Th3P4-type Th3As4, temperature: 600, bands: hse06, carriers: holes, doping: 19 / strained cells' stresses (r2SCAN) / longitudinal (P-wave) modulus fed into AMSET 175 GPa
AuKS (Cmcm) / G0W0@r2SCAN (with r2SCAN's spin-orbit coupling added) / theoretical Eg^dir (G0W0+SOC) 3.73 eV / theoretical ΔEg (direct minus fundamental, SOC-corrected G0W0) 0.24 eV